anatase TiO₂ (101) (bulk I41/amd, free-standing slab, 4 cation layers) (at +2% biaxial strain, bare) was studied in HSE06 on r²SCAN+rVV10 geometries (remark: this method missed its lab check; the k-mesh can miss a band edge), where its ionisation energy (from the bulk band edge, mean of both faces) equals 8.57 eV. Within r²SCAN+rVV10, a free-standing (-111) film of 5 cation layers cut from monoclinic (P21/c) ZrO2 (with 3 HCl taken up on each face per 44 Å² cell) (remark: not checked against measurements; sensitive to the arrangement of H; the k-mesh can miss a band edge) is found to have an ionisation energy (mean of both faces) of 8.12 eV, an electron affinity (mean of both faces) of 4.58 eV and a theoretical band gap (counting any surface states) of 3.54 eV.